| Crystal | Space group | System | Method | Remark | Result |
|---|---|---|---|---|---|
| Mg and Hf co-doped wurtzite AlN (16.7% and 16.7% of cation sites, respectively) | - | (0001) film at -1% biaxial strain, one quasi-random Al32Mg8Hf8N48 cell, uniform polarization reversal through the layered hexagonal structure | r2SCAN+rVV10 | not checked against measurements | switching barrier 324.4 meV per formula unit; energy of the reversed state relative to the start, with the dopants left in place -6.1 meV per formula unit; spontaneous polarization (half the charge switched along c) 122.5 μC/cm² |
| zincblende zinc selenide | F4̄3m | Ptᵢ defect | hybrid DFT (HSE06) | a lower state may be missing; a charge may not be stable; this method missed its lab check on levels | zero phonon line (electron capture at charge +1) 1.86 eV; relaxation energy (electron capture at charge +1) 0.29 eV; mean phonon energy (electron capture at charge +1) 27 meV; lower bound on the Huang Rhys factor (electron capture at charge +1) 10.9; classical barrier to nonradiative capture (electron capture at charge +1) 2.15 eV; emission peak if radiative (electron capture at charge +1) 1.57 eV |
| corundum (alumina) | - | Ni_Al defect, charge -1, spin 1, about C3 symmetry, nucleus: Al with 6 O at 1.86 to 1.98 Å, 3.49 Å from the atom with the most spin, mean of 3 alike | r2SCAN on HSE06 geometries | - | quadrupole coupling eQVzz/h of ²⁷Al -3.94 MHz; net spin on the atom (in its Voronoi cell) 0.001 electrons |
| bare (0001)-oriented Ru | - | band of the rock of CH3 bonded to N (mixed with the antisymmetric N-C stretch of CH3 bonded to N; the 2nd highest in wavenumber of 4 such; 13 modes per cell) at the reacting site after the step Ta(NMe2)5 → Ta(NMe2)4* + NMe2*, 1.0 nm² cell | r2SCAN+rVV10 | such values missed their lab check in r2SCAN+rVV10; the product may have lower forms | harmonic wavenumber (intensity-weighted mean) 1103 cm-1; harmonic wavenumber with D in place of H 878 cm-1 |